Calculated properties

1. In2FeSe4 [I-42m], (101) surface plane, 15.4 Å thin film: MS-B86bl (remark: doubtful: it includes the strain energy of another functional's geometry) specific surface energy 0.33 J/m^2
2. Cu3NiSr2Si2 [P3m1], neutral Si on the Cu site (site 2 of 3), 32-atom supercell, referenced to the pure elements: r2SCAN+rVV10 (remark: doubtful: it includes the strain energy of another functional's geometry) formation enthalpy -0.37 eV
3. Zn3BN3 [P4/mmm]: vdW-DF3-opt2 mean density of states in a window of roughly ±0.4 eV centred on E_F 0.060 states/eV per atom
4. Mn2Fe [C2/m], (001) surface, 11.2 Å film: PBEsol mean density of states in a window of roughly ±0.2 eV centred on E_F 1.335 states/eV per atom
5. Na4Ag2SbBi [Amm2]: r2SCAN a-axis lattice constant 5.766 Å, lattice constant b 9.313 Å, lattice parameter c 7.987 Å
6. Mo3V2Nb4 [P-3m1], (11-20) surface plane, 6.7 Å thin film: HSE06 workfunction 4.76 eV
7. PtSeTe [P-3m1]: r2SCAN calculated E_gap 0.00 eV
8. VTa2O6 [P-31m], (11-20) surface plane, 10.3 Å thin film: r2SCAN average distance from each atom to its closest neighbor 1.951 Å, slab thickness d between the centres of the outermost atoms 9.848 Å, separation of the closest pair of atoms 1.836 Å
9. Cu2NiMg4 [R-3m], (0001) surface plane, 21.0 Å thin film: LDA (remark: doubtful: it includes the strain energy of another functional's geometry) specific surface energy 0.92 J/m^2
10. GaInLiNaS4 [I-4]: HSEsol (remark: doubtful: the cell and its end members may not have kept one structure) energy relative to the composition-weighted average of Li2InGaS4 and Na2InGaS4 in their I-4 forms 26.51 meV per atom
11. MgAu4CuAl2 [R-3m], (10-10) surface, 6.4 Å film: r2SCAN+D3(BJ)-ATM calculated E_gap 0.00 eV
12. Fe11Si5 [Pm-3m]: optB88-vdW mean density of states in a window of roughly ±0.4 eV centred on E_F 0.765 states/eV per atom, spin polarisation near the Fermi level 41.79 %, largest local spin magnetic moment μ_spin 2.506 μ_B
13. CrCs4Te4 [I-42m], (110) surface plane, 15.9 Å thin film: BEEF-vdW (remark: doubtful: it includes the strain energy of another functional's geometry) specific surface energy 0.24 J/m^2
14. Zn5CdS6 [Cm], neutral Zn on the Cd site, supercell of 48 atoms: r2SCAN calculated largest eigenvalue gap in the neighborhood of the Fermi level 2.469 eV, calculated HOMO-LUMO energy gap ΔE_HL 2.469 eV
15. Ni4TiP2 [P42/mnm]: HSE06 (remark: doubtful: it includes the strain energy of another functional's geometry) E_form -0.72 eV atom⁻¹
16. RhRu5 [C2/m], neutral Ru vacancy (site 3 of 5), in the rhodium-rich limit, using a cell of 36 atoms: PET-OMat-S (machine-learned potential) formation enthalpy 2.54 eV